Relaxed structures from a DFT study of Fe on Si's site near the interface of pseudomorphic Si0.75Ge0.25 on Si(001)

They can include metastable forms and reference structures, such as a clean host or a free molecule. Learned potentials proposed many of the starting structures, and made any amorphous part.

A periodic cell (FeGe30Si209, charge -4), relaxed in r2SCAN:
240
Lattice="12.174 0 0 0 12.174 0 0 0 32.9198" pbc="T T T"
Si 7.921 0.594 0.693
Si 11.568 1.852 0.696
Si 3.043 3.027 0.716
Si 6.684 4.283 0.696
Ge 10.347 5.472 0.721
Si 1.833 6.679 0.715
Si 5.475 7.92 0.713
Ge 9.126 9.13 0.719
Ge 0.634 10.303 0.695
Si 4.275 11.559 0.72
Ge 0.021 0.022 2.093
Si 3.671 1.209 2.084
Ge 7.32 2.439 2.091
Si 10.978 3.629 2.113
Si 2.415 4.845 2.067
Si 6.114 6.104 2.065
Si 9.756 7.306 2.131
Si 1.237 8.473 2.116
Si 4.864 9.732 2.096
Si 8.48 10.974 2.096
Ge 4.258 5.488 3.448
Si 7.92 6.704 3.45
Si 1.88 0.599 3.47
Si 5.48 1.79 3.47
Si 9.176 3.024 3.487
Si 0.614 4.268 3.466
Si 11.589 7.888 3.486
Si 3.049 9.126 3.476
Si 6.682 10.343 3.471
Ge 10.317 11.562 3.506
Si 7.311 8.509 4.806
Si 10.987 9.705 4.84
Si 2.477 10.962 4.833
Si 6.099 12.168 4.848
Si 9.738 1.237 4.902
Ge 1.233 2.423 4.869
Ge 4.883 3.617 4.889
Ge 8.546 4.871 4.867
Si 0.018 6.07 4.865
Si 3.624 7.311 4.854
Si 7.904 0.628 6.23
Si 1.835 6.672 6.239
Ge 5.495 7.874 6.221
Ge 9.155 9.073 6.218
Ge 0.635 10.357 6.239
Si 4.273 11.601 6.211
Si 11.565 1.811 6.271
Si 3.045 3.038 6.298
Si 6.722 4.242 6.279
Si 10.401 5.455 6.265
Si 3.668 1.208 7.629
Si 7.321 2.423 7.63
Si 11.002 3.633 7.635
Si 2.447 4.867 7.639
Si 6.096 6.041 7.641
Si 9.748 7.242 7.636
Si 1.225 8.487 7.6
Ge 4.894 9.776 7.617
Ge 8.554 10.969 7.632
Si 0.023 0.021 7.661
Si 1.851 0.628 9.018
Si 5.488 1.834 8.988
Si 9.174 3.003 8.974
Si 0.638 4.256 9.025
Si 4.279 5.433 9.006
Si 7.928 6.64 8.982
Ge 11.585 7.893 9.033
Ge 3.021 9.127 9.02
Si 6.726 10.341 9.018
Si 10.397 11.564 9.04
Si 8.555 4.814 10.312
Ge 6.123 0.008 10.396
Si 9.755 1.204 10.384
Si 1.298 2.46 10.397
Si 4.882 3.62 10.388
Si 0.078 6.062 10.43
Ge 3.67 7.255 10.431
Ge 7.315 8.484 10.395
Si 10.968 9.747 10.427
Si 2.393 10.974 10.391
Si 6.769 4.208 11.671
Ge 10.345 5.497 11.742
Si 7.965 0.617 11.8
Ge 11.615 1.804 11.762
Si 3.072 3.11 11.821
Si 5.522 7.796 11.824
Si 9.145 9.14 11.786
Si 0.622 10.326 11.788
Ge 4.23 11.549 11.797
Si 1.87 6.615 11.865
Si 7.328 2.446 13.124
Si 6.052 5.878 13.101
Si 1.256 8.503 13.134
Si 3.638 1.248 13.15
Ge 11.009 3.673 13.205
Si 9.682 7.315 13.153
Ge 4.87 9.649 13.199
Si 8.526 10.951 13.158
Si 0.025 12.131 13.172
Si 2.721 4.935 13.335
Si 1.843 0.586 14.523
Si 9.104 3.085 14.528
Si 0.749 4.301 14.502
Fe 4.391 5.729 14.537
Si 7.843 6.663 14.485
Ge 11.552 7.932 14.507
Si 10.352 11.554 14.516
Ge 5.459 1.922 14.554
Si 3.016 9.045 14.598
Si 6.713 10.352 14.552
Si 4.773 3.935 15.738
Si 6.062 0.005 15.894
Ge 9.708 1.226 15.901
Ge 1.235 2.443 15.914
Si 8.483 4.892 15.899
Ge 0.015 6.064 15.935
Si 7.262 8.487 15.883
Si 10.928 9.759 15.916
Si 2.427 10.933 15.89
Si 3.545 7.178 15.971
Si 3.114 3.111 17.237
Si 6.619 4.29 17.212
Si 5.415 7.909 17.248
Si 7.856 0.604 17.284
Si 11.552 1.842 17.295
Si 10.3 5.47 17.273
Si 9.088 9.119 17.251
Si 0.589 10.367 17.268
Si 4.24 11.57 17.26
Si 1.781 6.746 17.385
Si 12.156 0.011 18.638
Si 3.645 1.251 18.601
Si 7.259 2.469 18.598
Si 10.928 3.662 18.645
Si 2.417 4.872 18.648
Si 6.068 6.103 18.616
Si 9.714 7.309 18.631
Si 4.853 9.745 18.622
Si 8.49 10.95 18.627
Si 1.161 8.571 18.69
Si 1.823 0.629 19.979
Si 5.461 1.837 19.985
Si 9.089 3.05 19.982
Si 0.589 4.268 20.002
Si 4.249 5.492 19.994
Si 7.884 6.706 19.989
Si 11.516 7.936 20.022
Si 3.028 9.154 20.001
Si 6.669 10.355 19.997
Si 10.322 11.567 19.988
Si 9.711 1.224 21.346
Si 8.5 4.879 21.35
Si 6.073 0.015 21.352
Si 1.198 2.44 21.356
Si 4.854 3.662 21.352
Si 12.153 6.098 21.359
Si 3.635 7.317 21.355
Si 7.282 8.53 21.358
Si 10.917 9.756 21.377
Si 2.423 10.98 21.356
Si 7.895 0.617 22.72
Si 11.543 1.828 22.711
Si 3.028 3.053 22.714
Si 6.679 4.268 22.717
Si 10.327 5.483 22.716
Si 1.81 6.707 22.717
Si 5.459 7.922 22.72
Si 9.098 9.143 22.733
Si 0.593 10.361 22.714
Si 4.248 11.582 22.719
Si 12.156 0.008 24.08
Si 3.639 1.231 24.081
Si 7.291 2.443 24.081
Si 10.941 3.656 24.078
Si 2.42 4.878 24.077
Si 6.072 6.094 24.079
Si 9.721 7.31 24.081
Si 1.202 8.533 24.078
Si 4.855 9.751 24.078
Si 8.499 10.969 24.091
Si 1.812 0.618 25.441
Si 5.466 1.833 25.444
Si 9.119 3.046 25.443
Si 0.596 4.266 25.44
Si 4.248 5.483 25.441
Si 7.9 6.698 25.445
Si 11.551 7.918 25.441
Si 3.03 9.14 25.44
Si 6.677 10.355 25.45
Si 10.334 11.571 25.447
Si 6.073 0.007 26.809
Si 9.73 1.223 26.809
Si 1.208 2.443 26.805
Si 4.86 3.658 26.804
Si 8.51 4.87 26.805
Si 12.163 6.091 26.803
Si 3.642 7.311 26.799
Si 7.295 8.525 26.806
Si 10.946 9.744 26.805
Si 2.424 10.966 26.803
Si 7.903 0.611 28.168
Si 11.56 1.833 28.169
Si 3.038 3.049 28.167
Si 6.686 4.259 28.169
Si 10.339 5.476 28.165
Si 1.819 6.701 28.163
Si 5.47 7.912 28.163
Si 9.123 9.133 28.169
Si 0.602 10.352 28.165
Si 4.249 11.57 28.171
Si 0 0.005 29.529
Si 3.648 1.224 29.534
Si 7.295 2.433 29.534
Si 10.952 3.655 29.538
Si 2.433 4.876 29.527
Si 6.075 6.085 29.529
Si 9.73 7.301 29.526
Si 1.217 8.527 29.528
Si 4.867 9.738 29.523
Si 8.517 10.961 29.533
Si 1.826 0.609 30.896
Si 5.473 1.826 30.904
Si 9.123 3.04 30.896
Si 0.614 4.264 30.893
Si 4.255 5.479 30.901
Si 7.902 6.695 30.886
Si 11.562 7.906 30.879
Si 3.05 9.124 30.891
Si 6.69 10.348 30.89
Si 10.35 11.573 30.889
Si 8.496 4.865 32.242
Si 0.021 6.095 32.248
Si 7.277 8.513 32.245
Si 10.955 9.733 32.221
Si 2.475 10.959 32.243
Si 9.745 1.218 32.262
Si 1.222 2.437 32.257
Si 4.859 3.652 32.268
Si 3.652 7.303 32.271
Si 6.09 12.169 32.261

A periodic cell (FeGe30Si209, charge -2), relaxed in r2SCAN:
240
Lattice="12.174 0 0 0 12.174 0 0 0 32.9198" pbc="T T T"
Si 7.912 0.603 0.693
Si 11.561 1.859 0.696
Si 3.036 3.037 0.715
Si 6.678 4.292 0.694
Ge 10.341 5.481 0.718
Si 1.827 6.689 0.715
Si 5.467 7.93 0.712
Ge 9.12 9.139 0.718
Ge 0.626 10.313 0.695
Si 4.264 11.571 0.718
Ge 0.009 0.031 2.094
Si 3.655 1.221 2.087
Ge 7.308 2.449 2.088
Si 10.967 3.639 2.11
Si 2.404 4.855 2.068
Si 6.103 6.113 2.062
Si 9.747 7.315 2.127
Si 1.226 8.485 2.115
Si 4.85 9.745 2.091
Si 8.469 10.983 2.094
Ge 4.245 5.504 3.446
Si 7.906 6.718 3.445
Si 1.859 0.618 3.474
Si 5.465 1.806 3.467
Si 9.161 3.039 3.482
Si 0.599 4.282 3.467
Si 11.576 7.903 3.485
Si 3.035 9.143 3.474
Si 6.663 10.362 3.464
Ge 10.302 11.574 3.504
Si 6.084 0.013 4.846
Si 7.286 8.528 4.795
Si 10.967 9.719 4.839
Si 2.46 10.982 4.832
Si 9.717 1.253 4.897
Ge 1.203 2.442 4.879
Ge 4.864 3.634 4.886
Ge 8.529 4.886 4.861
Si 0.001 6.085 4.864
Si 3.608 7.327 4.851
Si 7.885 0.653 6.228
Si 1.817 6.693 6.235
Ge 5.476 7.894 6.216
Ge 9.121 9.095 6.208
Ge 0.613 10.38 6.233
Si 4.256 11.628 6.208
Si 11.526 1.837 6.282
Si 3.023 3.059 6.294
Si 6.703 4.263 6.272
Si 10.377 5.475 6.261
Si 3.65 1.235 7.63
Si 7.298 2.449 7.629
Si 2.423 4.888 7.635
Si 6.075 6.061 7.636
Si 9.708 7.263 7.62
Si 1.201 8.512 7.591
Ge 4.878 9.8 7.606
Ge 8.533 10.992 7.624
Si 12.169 0.042 7.658
Si 10.948 3.661 7.653
Si 1.829 0.65 9.008
Si 5.471 1.867 8.99
Si 9.112 3.047 9.015
Si 0.605 4.277 9.012
Si 4.256 5.457 8.999
Si 7.9 6.657 8.986
Ge 11.537 7.932 8.998
Ge 3 9.158 9.002
Si 6.707 10.37 9.008
Si 10.37 11.587 9.037
Ge 6.111 0.04 10.386
Si 9.726 1.228 10.381
Si 1.26 2.477 10.384
Si 4.862 3.654 10.393
Si 8.464 4.855 10.383
Si 0.007 6.097 10.377
Ge 3.648 7.289 10.408
Ge 7.302 8.512 10.378
Si 10.943 9.768 10.421
Si 2.375 10.999 10.384
Ge 10.313 5.518 11.743
Si 7.943 0.646 11.8
Ge 11.591 1.816 11.756
Si 3.043 3.11 11.791
Si 6.652 4.3 11.789
Si 1.793 6.682 11.775
Si 5.489 7.866 11.801
Si 9.124 9.16 11.787
Si 0.603 10.347 11.776
Ge 4.217 11.599 11.779
Si 7.316 2.479 13.132
Si 1.234 8.523 13.119
Si 3.617 1.275 13.154
Ge 10.992 3.685 13.193
Si 2.587 4.99 13.185
Si 5.907 6.058 13.228
Si 9.657 7.329 13.157
Ge 4.864 9.71 13.177
Si 8.519 10.977 13.157
Si 0.013 12.145 13.165
Si 1.84 0.574 14.52
Ge 5.474 1.869 14.544
Si 9.105 3.088 14.536
Si 0.732 4.292 14.501
Si 7.827 6.681 14.512
Ge 11.542 7.934 14.505
Si 6.72 10.354 14.549
Si 10.354 11.556 14.515
Fe 4.288 5.341 14.572
Si 3.027 9.051 14.555
Si 3.714 7.131 15.762
Ge 9.722 1.226 15.903
Ge 1.252 2.432 15.908
Si 8.497 4.893 15.905
Ge 0.033 6.065 15.925
Si 7.303 8.51 15.898
Si 10.945 9.764 15.916
Si 2.44 10.919 15.884
Si 6.082 12.16 15.915
Si 4.882 3.713 15.99
Si 5.453 7.876 17.218
Si 7.883 0.59 17.297
Si 11.573 1.829 17.296
Si 3.088 3.024 17.319
Si 6.723 4.245 17.312
Si 10.328 5.46 17.275
Si 1.914 6.688 17.257
Si 9.126 9.12 17.265
Si 0.616 10.346 17.262
Si 4.254 11.541 17.263
Si 10.953 3.648 18.649
Si 2.449 4.861 18.643
Si 6.095 6.09 18.626
Si 9.746 7.296 18.63
Si 1.241 8.507 18.611
Si 4.873 9.703 18.606
Si 8.517 10.938 18.639
Si 0.008 12.164 18.637
Si 3.657 1.182 18.652
Si 7.324 2.418 18.667
Si 1.828 0.591 20.012
Si 5.484 1.809 20.006
Si 9.146 3.021 20.024
Si 0.617 4.259 19.997
Si 4.275 5.472 19.998
Si 7.917 6.693 19.994
Si 11.584 7.903 19.98
Si 3.051 9.123 19.988
Si 6.688 10.327 19.99
Si 10.351 11.553 19.993
Si 10.965 9.725 21.35
Si 9.754 1.197 21.374
Si 1.22 2.428 21.359
Si 4.875 3.644 21.36
Si 8.525 4.864 21.358
Si 0.005 6.083 21.357
Si 3.658 7.297 21.355
Si 7.308 8.513 21.361
Si 2.439 10.938 21.365
Si 6.093 12.157 21.36
Si 7.918 0.594 22.722
Si 11.577 1.813 22.73
Si 3.046 3.039 22.72
Si 6.7 4.253 22.721
Si 10.351 5.474 22.718
Si 1.831 6.691 22.719
Si 5.481 7.906 22.721
Si 9.137 9.124 22.718
Si 0.612 10.334 22.72
Si 4.265 11.557 22.723
Si 3.655 1.212 24.08
Si 7.308 2.424 24.081
Si 10.96 3.646 24.082
Si 2.436 4.864 24.082
Si 6.09 6.079 24.082
Si 9.742 7.297 24.083
Si 1.219 8.512 24.086
Si 4.874 9.732 24.084
Si 8.528 10.948 24.086
Si 0.011 12.162 24.088
Si 1.833 0.603 25.448
Si 5.481 1.82 25.442
Si 9.133 3.037 25.444
Si 0.61 4.258 25.445
Si 4.263 5.473 25.442
Si 7.916 6.69 25.445
Si 11.566 7.907 25.448
Si 3.046 9.127 25.444
Si 6.699 10.341 25.446
Si 10.354 11.561 25.448
Si 9.742 1.214 26.809
Si 1.22 2.432 26.806
Si 4.87 3.647 26.804
Si 8.521 4.861 26.805
Si 12.172 6.081 26.809
Si 3.653 7.3 26.803
Si 7.308 8.516 26.807
Si 10.959 9.735 26.808
Si 2.44 10.954 26.809
Si 6.088 12.169 26.806
Si 7.911 0.607 28.167
Si 11.568 1.828 28.17
Si 3.046 3.044 28.168
Si 6.693 4.255 28.168
Si 10.345 5.471 28.169
Si 1.827 6.696 28.166
Si 5.479 7.908 28.164
Si 9.132 9.13 28.17
Si 0.612 10.348 28.167
Si 4.263 11.564 28.173
Si 0.004 0.002 29.529
Si 3.653 1.219 29.533
Si 7.299 2.43 29.533
Si 10.956 3.651 29.54
Si 2.436 4.872 29.529
Si 6.079 6.082 29.528
Si 9.733 7.299 29.528
Si 1.221 8.524 29.529
Si 4.873 9.733 29.525
Si 8.521 10.958 29.533
Si 1.827 0.611 30.895
Si 5.474 1.828 30.903
Si 9.124 3.041 30.895
Si 0.614 4.266 30.894
Si 4.255 5.481 30.9
Si 7.901 6.698 30.886
Si 11.563 7.909 30.88
Si 3.052 9.127 30.892
Si 6.692 10.35 30.892
Si 10.35 11.575 30.888
Si 8.494 4.868 32.241
Si 0.017 6.1 32.249
Si 7.274 8.517 32.247
Si 10.952 9.737 32.222
Si 2.469 10.963 32.242
Si 9.74 1.22 32.262
Si 1.219 2.439 32.257
Si 4.856 3.655 32.267
Si 3.648 7.306 32.27
Si 6.085 12.172 32.262

A periodic cell (FeGe30Si209, charge +1, net moment 1 μB), relaxed in r2SCAN:
240
Lattice="12.174 0 0 0 12.174 0 0 0 32.9198" pbc="T T T"
Si 7.915 0.6 0.691
Si 11.564 1.855 0.695
Si 3.039 3.034 0.714
Si 6.682 4.287 0.693
Ge 10.345 5.475 0.717
Si 1.83 6.685 0.711
Si 5.47 7.926 0.709
Ge 9.122 9.135 0.716
Ge 0.629 10.31 0.694
Si 4.269 11.566 0.718
Ge 0.01 0.028 2.092
Si 3.657 1.218 2.086
Ge 7.309 2.446 2.088
Si 10.967 3.635 2.111
Si 2.406 4.854 2.067
Si 6.105 6.111 2.061
Si 9.75 7.312 2.123
Si 1.228 8.483 2.111
Si 4.856 9.741 2.091
Si 8.47 10.981 2.092
Ge 4.252 5.496 3.444
Si 7.914 6.71 3.443
Si 1.863 0.609 3.473
Si 5.47 1.797 3.466
Si 9.164 3.028 3.482
Si 0.605 4.274 3.465
Si 11.582 7.894 3.481
Si 3.041 9.135 3.47
Si 6.672 10.352 3.466
Ge 10.307 11.567 3.5
Si 6.086 0.004 4.846
Si 3.612 7.321 4.847
Si 7.296 8.518 4.799
Si 10.971 9.711 4.835
Si 2.463 10.973 4.831
Si 9.719 1.243 4.901
Ge 1.207 2.436 4.876
Ge 4.869 3.628 4.883
Ge 8.532 4.88 4.86
Si 0.005 6.079 4.863
Si 7.888 0.636 6.231
Si 1.826 6.682 6.232
Ge 5.484 7.881 6.212
Ge 9.139 9.078 6.213
Ge 0.62 10.367 6.23
Si 4.261 11.613 6.207
Si 11.534 1.824 6.278
Si 3.031 3.047 6.289
Si 6.71 4.251 6.268
Si 10.385 5.463 6.259
Si 3.655 1.223 7.627
Si 7.304 2.439 7.628
Si 10.956 3.652 7.65
Si 2.43 4.878 7.632
Si 6.081 6.052 7.633
Si 9.725 7.248 7.63
Si 1.207 8.499 7.59
Ge 4.88 9.785 7.605
Ge 8.536 10.973 7.625
Si 12.172 0.028 7.651
Si 1.836 0.628 9
Si 5.477 1.852 8.984
Si 9.124 3.029 9.007
Si 0.616 4.264 9.01
Si 4.264 5.441 8.996
Si 7.907 6.645 8.986
Ge 11.564 7.91 9.015
Ge 3.009 9.142 9.005
Si 6.709 10.347 9.013
Si 10.377 11.571 9.031
Ge 6.115 0.026 10.38
Si 9.732 1.213 10.376
Si 1.256 2.456 10.371
Si 4.868 3.642 10.389
Si 8.483 4.845 10.37
Si 0.034 6.071 10.401
Ge 3.657 7.269 10.412
Ge 7.308 8.494 10.391
Si 10.949 9.757 10.417
Si 2.375 10.983 10.381
Ge 10.324 5.506 11.744
Si 7.952 0.627 11.792
Ge 11.596 1.796 11.752
Si 3.053 3.063 11.776
Si 6.676 4.261 11.77
Si 1.827 6.663 11.813
Si 5.488 7.857 11.815
Si 9.134 9.154 11.787
Si 0.607 10.335 11.776
Ge 4.224 11.577 11.767
Si 3.614 1.242 13.148
Si 7.326 2.458 13.127
Si 9.681 7.329 13.148
Si 1.235 8.516 13.129
Ge 10.975 3.664 13.181
Si 2.534 4.887 13.203
Si 6.019 6.036 13.21
Ge 4.872 9.71 13.182
Si 8.524 10.97 13.156
Si 0.01 12.133 13.165
Si 1.836 0.562 14.517
Ge 5.473 1.859 14.522
Si 9.103 3.077 14.538
Si 0.684 4.262 14.528
Fe 4.273 5.47 14.527
Si 7.877 6.697 14.535
Ge 11.548 7.934 14.514
Si 6.724 10.364 14.549
Si 10.354 11.553 14.519
Si 3.027 9.072 14.55
Si 3.689 7.206 15.85
Ge 9.716 1.222 15.906
Ge 1.231 2.409 15.916
Si 4.841 3.762 15.87
Si 8.508 4.891 15.906
Ge 0.019 6.066 15.93
Si 7.306 8.528 15.904
Si 10.943 9.766 15.921
Si 2.436 10.924 15.896
Si 6.077 12.167 15.918
Si 5.477 7.904 17.25
Si 7.878 0.599 17.298
Si 11.558 1.825 17.309
Si 3.079 3.063 17.282
Si 6.685 4.284 17.262
Si 10.324 5.464 17.29
Si 1.878 6.689 17.286
Si 9.127 9.131 17.275
Si 0.61 10.351 17.27
Si 4.252 11.554 17.265
Si 3.662 1.216 18.63
Si 7.288 2.447 18.632
Si 6.088 6.099 18.637
Si 9.737 7.306 18.638
Si 1.229 8.524 18.629
Si 4.865 9.73 18.626
Si 8.512 10.95 18.645
Si -0.001 12.169 18.646
Si 10.947 3.653 18.654
Si 2.442 4.867 18.654
Si 1.831 0.616 19.995
Si 5.478 1.827 20.003
Si 9.119 3.042 20.003
Si 0.608 4.264 20.006
Si 4.269 5.482 20.006
Si 7.912 6.7 20.002
Si 11.573 7.909 19.99
Si 3.046 9.133 19.998
Si 6.688 10.34 20
Si 10.345 11.56 20.002
Si 6.086 -0.001 21.359
Si 9.732 1.215 21.361
Si 1.215 2.437 21.361
Si 4.868 3.655 21.365
Si 8.517 4.872 21.363
Si -0.001 6.091 21.363
Si 3.651 7.308 21.363
Si 7.301 8.523 21.367
Si 10.958 9.735 21.358
Si 2.438 10.963 21.358
Si 7.912 0.605 22.724
Si 11.563 1.827 22.721
Si 3.042 3.047 22.724
Si 6.696 4.261 22.726
Si 10.347 5.48 22.722
Si 1.826 6.7 22.724
Si 5.477 7.914 22.727
Si 9.132 9.13 22.723
Si 0.61 10.351 22.718
Si 4.262 11.569 22.723
Si 12.171 0.003 24.083
Si 3.649 1.222 24.084
Si 7.303 2.434 24.085
Si 10.954 3.655 24.084
Si 2.431 4.874 24.085
Si 6.084 6.088 24.087
Si 9.737 7.305 24.085
Si 1.215 8.527 24.084
Si 4.868 9.744 24.085
Si 8.522 10.957 24.087
Si 1.824 0.613 25.445
Si 5.478 1.827 25.445
Si 9.131 3.043 25.446
Si 0.608 4.264 25.446
Si 4.259 5.48 25.446
Si 7.913 6.695 25.447
Si 11.564 7.916 25.445
Si 3.043 9.136 25.444
Si 6.696 10.349 25.446
Si 10.349 11.568 25.448
Si 6.083 0.002 26.807
Si 9.738 1.221 26.811
Si 1.215 2.441 26.808
Si 4.867 3.654 26.806
Si 8.517 4.869 26.808
Si 12.17 6.091 26.808
Si 3.649 7.309 26.803
Si 7.304 8.523 26.807
Si 10.955 9.743 26.809
Si 2.433 10.963 26.806
Si 7.91 0.611 28.169
Si 11.567 1.832 28.172
Si 3.045 3.047 28.169
Si 6.692 4.26 28.17
Si 10.345 5.477 28.169
Si 1.827 6.701 28.167
Si 5.478 7.912 28.163
Si 9.13 9.134 28.169
Si 0.61 10.351 28.167
Si 4.258 11.569 28.17
Si 0.003 0.005 29.529
Si 3.65 1.224 29.534
Si 7.297 2.435 29.534
Si 10.954 3.657 29.538
Si 2.435 4.876 29.528
Si 6.077 6.087 29.528
Si 9.731 7.305 29.526
Si 1.219 8.528 29.529
Si 4.87 9.739 29.523
Si 8.518 10.963 29.532
Si 1.828 0.611 30.895
Si 5.474 1.829 30.903
Si 9.125 3.042 30.894
Si 0.616 4.266 30.892
Si 4.257 5.482 30.899
Si 7.903 6.698 30.885
Si 11.564 7.91 30.88
Si 3.053 9.127 30.89
Si 6.691 10.351 30.889
Si 10.351 11.575 30.887
Si 8.494 4.87 32.241
Si 0.017 6.1 32.248
Si 7.273 8.518 32.244
Si 10.95 9.739 32.224
Si 2.47 10.963 32.244
Si 6.084 0.001 32.262
Si 9.74 1.222 32.262
Si 1.219 2.441 32.258
Si 4.856 3.657 32.267
Si 3.648 7.307 32.268
